Calculated properties

Calculations on Mg₂Sc₂Li (#139) ((100) plane strained biaxially by +2%) with SevenNet-0 (machine-learned potential) yield a strain energy of 1.741 meV atom⁻¹ and an average in-plane stress (σxx + σyy)/2 (tensile > 0) of 0.686 GPa. With LDA, we obtain for MgHgS₂ (#15) an electron effective mass of 0.64 m_e. Calculations on Sr₂FePbO₆ (#87) with HSE06 (remark: not the ground state) yield a net magnetic moment μ of 0.4 Bohr magnetons per atom. With r2SCAN, we obtain for HgMnTe₂ (#156) (remark: not the ground state) a maximum site-projected spin moment of 4.434 μB.